| Formula | Symmetry | Case | Theory | Remark | Result |
|---|---|---|---|---|---|
| Cd₂BiCl | R3m | - | RPBE | doubtful | average electron speed at the Fermi level 3.322 10⁵ m/s |
| CuPtMn₂ | F4̄3m | - | DFT-PBEsol | not the ground state | average electron speed at the Fermi level 2.285 10⁵ m/s; largest on-site spin moment 3.380 Bohr magnetons |
| AgGaOSe | R3m | - | DFT-PBE | doubtful | average electron speed at the Fermi level 4.431 10⁵ m/s |
| InGaNSb | P3m1 | (0001) biaxial strain, ε = +3% | DFT (r2SCAN) | doubtful | average electron speed at the Fermi level 4.803 10⁵ m/s |
| hafnium ditelluride (HfTe₂) | P3̄m1 | - | DFT (LDA) | doubtful | average electron speed at the Fermi level 4.663 10⁵ m/s |
| PdCoOS | R3m | - | DFT-PBEsol | - | average electron speed at the Fermi level 2.855 10⁵ m/s |
| RuRh | R3̄m | ε_biax = -2.25% in the (112̄0) plane, all other strains zero | revTPSS | - | average electron speed at the Fermi level 6.445 10⁵ m/s; strain energy E_s 37.78 meV/atom; average in-plane stress (tensile positive) -20.50 GPa |
| B1 silver monofluoride | - | - | PW91 | - | average electron speed at the Fermi level 2.015 10⁵ m/s |
| hafnium mononitride (HfN) | Fm3̄m | with the lattice vectors of NbN | WC | doubtful | average electron speed at the Fermi level 11.85 10⁵ m/s |
| NaPb3 | Pm-3m | - | vdW-DF-cx | doubtful | average electron speed at the Fermi level 5.933 10⁵ m/s |
| CoCu2 | Fm-3m | - | optB88-vdW | - | average electron speed at the Fermi level 1.486 10⁵ m/s; spin polarization P close to the Fermi level -79.31 %; largest on-site spin moment 1.414 Bohr magnetons |
| PtCu3 | Pm-3m | - | WC | doubtful | average electron speed at the Fermi level 5.804 10⁵ m/s |
| SnCdS₂ | P4/mmm | with the lattice vectors of SnGeS₂ | WC | doubtful | average electron speed at the Fermi level 6.614 10⁵ m/s |
| TiGe | P6₃/mmc | - | DFT-PBEsol | - | average electron speed at the Fermi level 3.068 10⁵ m/s |
| L11 NiCu | R-3m | - | DFT-PBEsol | - | average electron speed at the Fermi level 3.496 10⁵ m/s; Drude plasma energy ħω_p averaged over directions 5.459 eV; basal-plane Drude plasma energy ħω_p 5.864 eV; ⟨ρλ⟩ (orientational average) 6.840 10⁻¹⁶ Ω m²; ρλ figure of merit for basal-plane transport 5.746 10⁻¹⁶ Ω m²; (ρλ)_c 11.05 10⁻¹⁶ Ω m² |
| MnPtGa2 | Fm-3m | on the lattice of MnCoGa2 | rSCAN | - | average electron speed at the Fermi level 3.156 10⁵ m/s; largest on-site spin moment 2.540 Bohr magnetons |
| CuAl | R3̄m | - | rVV10 | doubtful | average electron speed at the Fermi level 7.650 10⁵ m/s |
| LiAg₂Bi | Fm3̄m | with the lattice vectors of LiAg₂Sb | DFT (LDA) | - | average electron speed at the Fermi level 8.266 10⁵ m/s |
| NbN | Fm-3m | - | DFT-PBE | - | average electron speed at the Fermi level 8.600 10⁵ m/s |
| Sn2AsBr | Amm2 | at 2 GPa | rVV10 | - | average electron speed at the Fermi level 4.319 10⁵ m/s |
| NiAs-type nickel(II) telluride | - | - | DFT (r2SCAN) | - | average electron speed at the Fermi level 5.071 10⁵ m/s |
| NaZn₂ | P6/mmm | - | PW91 | doubtful | average electron speed at the Fermi level 9.112 10⁵ m/s |
| dhcp Al | P63/mmc | - | DFT (LDA) | doubtful | average electron speed at the Fermi level 12.62 10⁵ m/s |
| CaIn₂Sn | P4/mmm | - | DFT-PBEsol | doubtful | average electron speed at the Fermi level 7.276 10⁵ m/s |
| Au₂NiAg | F4̄3m | - | DFT (r2SCAN) | - | average electron speed at the Fermi level 5.917 10⁵ m/s |
| PtCoOSe | R3m | uniaxial strain ∥ [11̄00]: +0.75% | DFT (r2SCAN) | - | average electron speed at the Fermi level 4.271 10⁵ m/s |
| 1T-platinum diselenide | P3̄m1 | - | DFT (LDA) | doubtful | average electron speed at the Fermi level 4.401 10⁵ m/s |
| silver indium diselenide (AgInSe₂) | P3m1 | - | revPBE | doubtful | average electron speed at the Fermi level 2.605 10⁵ m/s |
| SnPd₃ | Pm3̄m | with the lattice vectors of CoPd₃ | DFT-PBE | - | average electron speed at the Fermi level 2.941 10⁵ m/s |
| 2H-gold | - | - | LDA+SOC | - | average electron speed at the Fermi level 11.66 10⁵ m/s |
| TiS2 | P-3m1 | +2.4% biaxial strain in the (0001) plane | LDA (VWN) | - | average electron speed at the Fermi level 2.979 10⁵ m/s |
| copper gallium oxide (CuGaO₂) | P3m1 | at 6 gigapascals | r2SCAN+D4 | - | average electron speed at the Fermi level 1.132 10⁵ m/s |